{"formula": "Ir(111) surface with a 1/4 ML (2×2) oxygen overlayer in fcc hollow sites", "case": "Cl atom (bonded to Sn; one of 2 alike) of intact adsorbed SnCl4, adsorbate coverage of 0.98 per nm²", "xc": "r2SCAN+rVV10", "remark": "at best metastable, as a reacted form is lower", "bond length Cl-Sn [Å]": 2.32, "height above the adsorbate-free surface's top heavy atom [Å]": 3.3}